amorphous InGaZnO4 of low density (5.53 g/cm³), O atom (bonded to 2 In and 2 Ga; 2.89 Å from the defect) at an O vacancy (charge +2; the missing O was bonded to 3 In and 1 Ga; nearest metals In at 1.7 Å, Ga at 2.5 Å, In at 2.5 Å, In at 2.6 Å and Zn at 3.0 Å) / DFT-r2SCAN (remark: such values missed their lab check; a learned potential made the glass; includes a lasting rearrangement of the glass) / quadrupole coupling C_Q of ¹⁷O 3.35 MHz / field-gradient asymmetry η 0.28
a single Cu adatom on Cu(111) with Pb in a quarter of its top layer / DFT-PBEsol (remark: the same calculation in r2SCAN+rVV10 missed its lab check on metal adatoms; the added element's arrangement is assumed) / adsorption energy from the free atom (negative if bound) -3.164 eV
Pmn21-HfO₂ (polar orthorhombic) as a freestanding (011) slab 5 cation layers thick, 3.4 × 5.1 × 3.8 Å cell setting, extra F⁻ on the positive side and F in place of O on the negative side, 1 each per 43 Å² cell / LDA on r²SCAN+rVV10 geometries (remark: not checked against measurements; includes the effect of the field from its faces' net charge; it may have no barrier to the lower form; only metastable) / excess energy per surface area (mean of both faces, relative to the crystal and free HF and H2O at 0 K) 0.979 J/m² / energy relative to the bulk monoclinic (P21/c) phase and free HF and H2O at 0 K 366.3 meV per cation
gas-phase adduct of AlCl₃ with SiHCl₃ preceding the silylation step that forms Al(SiCl₃)Cl₂ and HCl, multiplicity = 1 / ωB97X-D3(BJ) / Al-Cl distance (bond that the reaction breaks) 2.10 Å / Al-Cl Mayer bond order (bond that the reaction breaks) 1.16 / H-Si distance (bond that the reaction breaks) 1.46 Å / H-Si Mayer bond order (bond that the reaction breaks) 0.94 / Al-Si distance (bond that the reaction forms) 3.48 Å / Al-Si Mayer bond order (bond that the reaction forms) 0.03
Hf₀.₅Zr₀.₅O₂ (polar orthorhombic, No. 29) doped with Y and Ta on 6.25% and 6.25% of the cation sites respectively, Hf₁₄Zr₁₄Y₂Ta₂O₆₄ SQS (one configuration), (001) film, in-plane strain +2% biaxial, single domain, long axis labelled 1, polarization axis labelled 3 with its sense taken from the fluorite parent / DFT-r2SCAN (remark: not checked against measurements) / elastic constant C11 157 GPa / elastic constant C22 349 GPa / elastic constant C33 345 GPa / elastic constant C23 99 GPa / elastic constant C13 37 GPa / elastic constant C12 35 GPa
aqueous-phase HF attack cleaving the Ti–N linkage of the Ti(OH)₃-NH₂ cluster representing an oxidized titanium nitride surface, microsolvated by 3 extra waters, 1 mol/L etchant, metal binds the entering ligand first / ωB97M-V/SMD//B3LYP-D4 (remark: this method missed its lab check; includes the metal's uptake of water; the metal may hold too few waters) / Gibbs energy of the reactant complex relative to the separated reactants (25 °C) -11.9 kJ/mol / Gibbs energy of the first transition state relative to the separated reactants (Ti-F forms, 25 °C) 10.3 kJ/mol / Gibbs energy of the intermediate relative to the separated reactants (with the bond whole and a new group other than water on the metal, 25 °C) -45.2 kJ/mol / Gibbs energy of the second transition state relative to the separated reactants (Ti-N breaks, 25 °C) -12.1 kJ/mol / Gibbs energy of the product complex relative to the separated reactants (25 °C) -44.8 kJ/mol
Cu₂LuSi₂ (I4/mmm), at the r2SCAN equilibrium geometry / r²SCAN+SOC + Boltzmann transport with a constant mean free path (remark: the same calculation in r2SCAN missed its lab check) / ordinary weak-field Hall coefficient at 295 K (negative if electron-like) (field along a) 2.75 ×10⁻¹⁰ m³/C / ordinary weak-field Hall coefficient at 295 K (negative if electron-like) (field along c) 1.24 ×10⁻¹⁰ m³/C / ordinary weak-field Hall coefficient at 295 K (negative if electron-like) (averaged over directions) 2.25 ×10⁻¹⁰ m³/C
Mo in place of one Co atom 0.1 Å below the Co/Si-terminated CoSi(100) surface / BEEF-vdW on rescaled rev-vdW-DF2 geometries (remark: the same calculation in rev-vdW-DF2 missed its lab check on pure metals) / segregation energy (from the like site 4.3 Å deep, negative if this site is favored) -0.65 eV
reaction CoCp2(g) + 5 H2(g) → Co(s) + 2 CH3CHCH2(g) + 2 C2H4(g) / RPBE//rev-vdW-DF2 (remark: this method missed its lab check, putting depositions too far uphill) / electronic reaction energy -2.65 eV / reaction free energy with each gas at 1 bar (200 °C) -1.31 eV / reaction free energy with each gas at 1 bar (300 °C) -1.20 eV / reaction free energy with each gas at 1 bar (400 °C) -1.07 eV
amorphous Ga₂O₃, O atom (neighbours Ga at 1.86 Å (which has 5 O), Ga at 1.89 Å (4 O), Ga at 1.89 Å (4 O)), pristine, quenched model 3 / DFT-r2SCAN (remark: not checked against measurements; a learned potential made the glass) / initial-state O 1s binding-energy shift (relative to its element's mean in the defect-free film) 0.40 eV
m-ZrO₂, Hᵢ–Hᵢ center, charge -1, spin 1/2, about C1 symmetry, nucleus: O with 4 Zr at 2.15 to 2.28 Å, 2.16 Å from the atom with the most spin / PBEsol on HSE06 geometries (remark: this charge is never the stable one) / isotropic ¹⁷O hyperfine coupling a 1.85 MHz / axial ¹⁷O hyperfine coupling b (A∥ = a + 2b) -5.35 MHz / quadrupole coupling eQVzz/h of ¹⁷O 0.37 MHz / net spin on the atom (in its Voronoi cell) 0.061 electrons
amorphous In-Ga-Zn-O (In:Ga:Zn = 1:2:1), O atom (bonded to 1 In and 2 Ga; to 1 In, 2 Ga and 1 Zn without the defect; 3.79 Å from the defect) at an O vacancy (charge 0; the missing O was bonded to 1 In and 2 Ga; nearest metals In at 1.6 Å, Ga at 1.7 Å, Ga at 2.9 Å, In at 3.1 Å and Zn at 3.4 Å) / HSE06 on r²SCAN geometries (remark: such values missed their lab check; a learned potential made the glass; includes a lasting rearrangement of the glass) / quadrupole coupling C_Q of ¹⁷O 5.05 MHz
methylated a-SiO₂ (SiOCH model) with 2.8 Si-CH₃ and 1.4 OH per nm², tricarbonyl(1,3-cyclohexadiene)ruthenium adsorbed on a full inhibitor layer of (dimethylamino)trimethylsilane (bound by SiMe3(NMe2) + H* → SiC3H9* + C2H7N; 0.7 per nm²), 1.45 nm² supercell / transition-state theory on ωB97M-V//r²SCAN+rVV10 (remark: not checked against measurements; one patch of a glass that a learned potential made; the slab may have a lower form; with estimated vibrations) / Arrhenius activation energy of molecular desorption (250 °C) 0.59 eV / log10 of the rate constant of molecular desorption in s⁻¹ (150 °C) 11.0 / log10 of the rate constant of molecular desorption in s⁻¹ (250 °C) 12.4
single Ag-for-Si substitution in the top atomic layer of the Si-terminated (112) facet of tetragonal-phase MoSi₂ / rev-vdW-DF2 (remark: this method missed its lab check on pure metals) / substitution energy (Ag taken from solid Ag, Si returned to solid Si) 0.69 eV / segregation energy (from the like site 4.4 Å deep, negative if this site is favored) -2.23 eV
Si₄₄N₆₂H₂₆ model of a-SiN:H with 20% hydrogen content, reaction Si-N + HF → Si-F + H-N of one molecule with one Si-N bond, at one 1.86 Å bond picked for a low product, with the attacked Si bonded to 4 N, and the leaving N to 3 Si at angles of 120° and 128° to the bond, with the molecule beside it, before it reacts / r²SCAN+rVV10 (remark: the glass is a bond-switching model) / distance from the attacked Si to the leaving N 1.87 Å / distance from the attacked Si to the molecule's F 3.27 Å / distance from the molecule's F to the transferred H 0.97 Å / distance from the leaving N to the transferred H 2.46 Å
amorphous In-Ga-Zn-O (In:Ga:Zn = 2:1:2), O atom (neighbours In at 2.07 Å (which has 5 O), In at 2.13 Å (5 O), In at 2.15 Å (5 O), Zn at 2.20 Å (4 O)), defect-free, melt-quenched sample 3, broadened by 1 eV, energy scale aligned to the experimental peak of ZnO / r²SCAN with a full core hole (remark: such values missed their lab check; a learned potential made the glass) / onset of the O K-edge absorption (where the cross-section reaches 0.25 Mb) 531.59 eV / centroid of the O K-edge absorption (over 528 to 548 eV) 538.40 eV / peak energy of the O K-edge absorption (1st of 3 peaks) 533.2 eV / peak energy of the O K-edge absorption (2nd of 3 peaks) 538.6 eV / peak energy of the O K-edge absorption (3rd of 3 peaks) 541.6 eV
HfSiO₄ (I4₁/amd), Wᵢ migration, path: the lowest for long-range travel along one line, charge +2 / DFT-PBEsol (remark: the supercell may bias an open shell's anisotropy; not checked against measurements) / lowest principal value of the saddle's elastic dipole less the ground state's orientation average (positive if it expands the crystal) -3.8 eV / middle principal value of the saddle's elastic dipole less the ground state's orientation average (positive if it expands the crystal) 4.0 eV / highest principal value of the saddle's elastic dipole less the ground state's orientation average (positive if it expands the crystal) 9.4 eV
rhombohedral AlLaO₃, Clᵢ defect, at the lowest point of the migration energy curve / DFT-r2SCAN (remark: rough, as the host's stress is far from linear; a rival form or path lies close; depends on the cell's size; not checked against measurements) / relaxation volume (charge +1, Fermi level at the valence band top) 27.3 Å³ / relaxation volume (charge +1, Fermi level at the conduction band bottom) 26.4 Å³
the gas-phase dissociative ionization e⁻ + CH3CHFCH3 → iPr⁺ + F + 2 e⁻, parent molecule: 2-fluoropropane / r²SCAN-D4//ωB97X-D3(BJ) / thermochemical threshold energy at 0 K 12.13 eV
gas-phase dissociative ionization e⁻ + BMe(NMe3) → B(NMe3) + CH3⁺ + 2 e⁻ / r²SCAN-D4//ωB97X-D3(BJ) (remark: not checked against measurements) / thermochemical threshold energy at 0 K 13.44 eV
Ge(111) with one Cl on each top Ge atom, etch step (*Ge)3GeCl + Cl2(g) → (*Ge)2GeCl2 + *GeCl (Cl2 breaking the Ge-Ge back bond), 1.25 nm² surface cell / r²SCAN+rVV10 (remark: not checked against measurements; a ligand bridges two atoms, which the equation doesn't show; other bonds change too) / reaction energy (from the separated reactants to the product) 0.89 eV
Sc-substituted polar orthorhombic ZrO₂ with Sc on 6.25% of cation sites and 1.56% of the O sites vacant to compensate it, (001) film with εxx = εyy = -3% in the film plane, one Zr₃₀Sc₂O₆₃ SQS supercell, homogeneous reversal via space group Pbcm, O atoms traversing the cation planes / DFT-PBEsol (remark: not checked against measurements) / switching barrier 98.5 meV per formula unit / energy of the reversed state relative to the start, with the dopants left in place 1.4 meV per formula unit / spontaneous polarization (half the charge switched along c) 64.8 μC/cm²
F⁻-mediated splitting of Ge(SiH₃)(OH)₂-SiH₃ (SiGe model cluster) at its Ge–Si bond under aqueous conditions, 4 added explicit waters, c(etchant) = 1 mol/L, along the associative path / PBE0-D3(BJ)/SMD//B3LYP-D4 (remark: this method missed its lab check) / Gibbs energy of the reactant complex relative to the separated reactants (25 °C) 15.1 kJ/mol / Gibbs energy of the first transition state relative to the separated reactants (Ge-F forms, 25 °C) 39.2 kJ/mol / Gibbs energy of the first intermediate relative to the separated reactants (adduct, 25 °C) 32.6 kJ/mol / Gibbs energy of the second transition state relative to the separated reactants (Ge-Si breaks, 25 °C) 118.3 kJ/mol / Gibbs energy of the second intermediate relative to the separated reactants (with the bond broken and a new group on the center, 25 °C) 114.0 kJ/mol / Gibbs energy of the third transition state relative to the separated reactants (2 H transfers, 25 °C) 127.7 kJ/mol
4H-SiC (P63mc) doped with boron to 1.0×10²¹ cm⁻³ (2.08% of the carbon sites), neutral dopant in a periodic supercell, quasi-cubic site with 4 Si neighbors, undoped r2SCAN lattice parameters, 3m site symmetry, without SOC / HSE06 on r²SCAN geometries (remark: not checked against measurements; another form is close in energy, and other methods may prefer it; its carriers are neither clearly free nor bound; the valence band edge is ill-defined) / shift on doping of the lowest level into which the valence band edge splits (minority spin) -0.299 eV / spectral weight of the lowest level into which the valence band edge splits (minority spin) 31 % / shift on doping of the second-lowest level into which the valence band edge splits (minority spin) 0.400 eV / spectral weight of the second-lowest level into which the valence band edge splits (minority spin) 66 %
wurtzite AlN with Ca on 4.17% of the cation sites and Ta on 2.08% of the cation sites, stress-free, one quasi-random Al45Ca2TaN48 cell, single domain / DFT-PBEsol (remark: the same calculation in r2SCAN+rVV10 missed its lab check) / piezoelectric constant d33 7.7 pm/V / piezoelectric constant d31 -3.1 pm/V / piezoelectric constant d15 -3.4 pm/V / piezoelectric constant d33,f of a clamped film (along c) 5.41 pm/V
perovskite-phase BaTiO₃ with 1 yttrium and 1 tantalum co-substituted for titanium in every 8 formula units, stress-free monoclinic Cm phase, most stable ordering found, pseudocubic frame with a ≤ b ≤ c / r²SCAN+rVV10 (remark: this method missed its lab check; the cell is polar, so this may be a frozen ferroelectric's response) / soft-mode frequency along a 143 cm-1 / soft-mode frequency along b 143 cm-1 / soft-mode frequency along c 160 cm-1 / soft-mode share of the ionic permittivity along a 0.12 / soft-mode share of the ionic permittivity along b 0.12 / soft-mode share of the ionic permittivity along c 0.38
SiGe (F-43m) with 6.25% of the Ge atoms replaced by Bi (1.5×10²¹ cm⁻³), ordered alloy, periodically repeated neutral dopants, lattice constants fixed at the undoped r2SCAN values, no SOC / HSE06 on r²SCAN geometries (remark: not checked against measurements) / dopant scattering potential for electrons (rms matrix element times cell volume, between states 1.13 Å⁻¹ apart and 0.07 eV from the band edge) 120 eV Å³
amorphous Si₃N₄ surface bearing 4.3 fluorine atoms and 4.3 NH groups per square nanometer, etch step (*N)3SiF + HF(g) + H2O(g) → (*N)2SiF2 + *NH + H2O(g) (HF breaking the Si-N back bond, with H2O as the proton's relay), Si center, neighbors before reaction F (1.58 Å), N (1.73 Å), N (1.77 Å) and N (1.80 Å), scission of the 1.77 Å bond, 1.16 nm² cell / r²SCAN+rVV10 (remark: not checked against measurements; its edge-sharing tetrahedra may be unusually reactive; one patch of a glass that a learned potential made; one site of one small amorphous model; the surface is metastable, as it has a lower form) / reaction energy (from the separated reactants to the separated products) -0.94 eV / reaction energy (from the separated reactants to the adsorbed products, before desorption) -1.35 eV
two-atom system of uncharged Na and Ba in free space, pair energy minus the sum of the isolated-atom energies, lowest state found / scalar-relativistic CCSD(T) (remark: not checked against measurements) / interaction energy (1.1 Å apart) 75.94 eV / interaction energy (1.2 Å apart) 54.39 eV / interaction energy (1.3 Å apart) 39.77 eV / interaction energy (1.4 Å apart) 29.33 eV / interaction energy (1.5 Å apart) 21.68 eV / interaction energy (1.6 Å apart) 15.97 eV
two-atom system of uncharged Cl and Au in free space, classical trajectories on the repulsive branch of the lowest potential curve found, at the stated c.m. energy / scalar-relativistic r²SCAN (remark: not checked against measurements) / momentum-transfer cross section (at 100 eV) 4.15 Å² / momentum-transfer cross section (at 300 eV) 2.64 Å² / momentum-transfer cross section (at 1000 eV) 1.46 Å² / momentum-transfer cross section (at 3000 eV) 0.748 Å²
wurtzite GaN (P63mc), Mg on Ga's site next to interstitial F, charge -2, atom: F with 1 Mg at 1.88 Å, 2 Ga at 1.99 Å and 6 N at 2.34 to 2.45 Å, part of the defect / HSE06 ΔSCF on r²SCAN geometries (remark: such values missed their lab check, which had only other elements) / core-level F 1s binding-energy shift (relative to F on N's site at charge +2) -4.19 eV
Ga₂Y (P6/mmm), at the r2SCAN equilibrium geometry / LAK + Boltzmann transport with a constant mean free path (remark: not checked against measurements; the lattice has imaginary phonons at 295 K in one or more functionals) / transverse orbital magnetoresistance Δρ/ρ (averaged over three axes, with field times mean free path at 100 T nm) 0.60 % / transverse orbital magnetoresistance Δρ/ρ (averaged over three axes, with field times mean free path at 1000 T nm) 24 % / longitudinal orbital magnetoresistance Δρ/ρ (averaged over three axes, with field times mean free path at 100 T nm) 0.25 % / longitudinal orbital magnetoresistance Δρ/ρ (averaged over three axes, with field times mean free path at 1000 T nm) 12 %